DFT results

compound; theory; remark; result
SiHF3(a) → SiF3(a) + H(a) on the Si-terminated (111) face of CoSi2; r2SCAN+rVV10//rev-vdW-DF2; "the same calculation in rev-vdW-DF2 missed its lab check; DFT didn't follow the whole path"; "intrinsic activation energy of the surface step, from the adsorbed reactant 0.37 eV; ETS − E(gas-phase reactant) 0.14 eV"
electron-impact cracking of CHFCl2 gas to CFCl2⁺ + H + 2e⁻; CCSD(T)//ωB97X-D3(BJ); -; 0 K thermochemical threshold energy 12.35 eV